Simulation summary

Formula, Symmetry, Case, Method, Remark, Electron affinity [eV]
rhombohedral InScO3, #148, "(0001) slab, 9.6 Å thick film", LDA, -, 3.89
rhombohedral WSTe, #160, "free-standing 2D crystal, 2 ML", HSE06, doubtful, 2.91
CaRb2H4, -, "thin film exposing the (001) face, thickness of about 15 Å, with substitution of the outermost H by Br", PBEsol, -, 2.40
SnCO4, I-4, "(100) surface, 4.8 Å film", PBE, -, 5.75